{"compound": "carbon in a 1000 nm film of Ga21In15N36 with a doping density of 7×10^16 cm^-3", "method": "drift-diffusion with HSE06 capture coefficients and PBE+U band edges corrected to HSE06", "open-circuit voltage (V_OC) [V]": 1.38, "power conversion efficiency [%]": 8.21}